Computed values

- Sr2BeN2 (space group C2/m): HSE06 computed min. direct gap 1.56 eV, computed Eg (with SOC) 1.44 eV, ρ_calc 4.00 g/cc, energy above the convex hull of competing phases 86 meV/atom
- tetragonal BiSnO2Br (space group I4mm): HSE06 computed min. direct gap 2.51 eV